Calculated properties

pristine cobalt (0001) substrate, surface Co atom (bonded to 9 Co, and to C of the adsorbate; level with the adsorbate-free surface's top heavy atom; one of 2 alike) beside reacted EtI (split into C2H5 (on Co) and I (on Co)), 1.19 nm⁻² coverage by PBEsol ΔSCF on r2SCAN+rVV10 geometries (remark: its lab check passed, but had no case like this; its calibration, in a metal, may not carry over; other products may be lower; about the mean of a spin-split line) -> Co 2p3/2 XPS peak position on a Fermi-referenced binding-energy scale calibrated with one measured line 778.22 eV